DFT results

DFT-r2SCAN gives monoclinic Cu2Cd(CN)4 (C2/m, no. 12) a mass density of 3.09 g/cm³, a ΔE vs. competing phases of 315 meV atom⁻¹ and a cohesive energy E_c of 5.01 eV atom⁻¹.

DFT-r2SCAN gives KLuP2S6 (P21) a mass density of 3.28 g/cm³, a ΔE vs. competing phases of 7 meV atom⁻¹ and a cohesive energy E_c of 4.06 eV atom⁻¹.

DFT-r2SCAN predicts that hexagonal SrWO4 (P6222, no. 180) has a mass density of 4.55 g/cm³, a ΔE vs. competing phases of 109 meV atom⁻¹ and a cohesive energy E_c of 6.30 eV atom⁻¹. Measurements on SrWO4 (tetragonal, I41/a) find a density of 6.372 g/cm³ (X-ray).

r²SCAN+D4 predicts that monoclinic C2H5NCl (C2/m, no. 12) has a mass density of 1.37 g/cm³.